r²SCAN gives a (001)-oriented surface of AlGa$_3$Au$_2$ in P4/nmm, No. 129 a surface energy γ of 0.91 J/m^2. r²SCAN+U predicts that the (0001) surface of FeMoF6 in P-3m1 (remark: may be polar) has a surface energy γ of 0.64 J/m^2.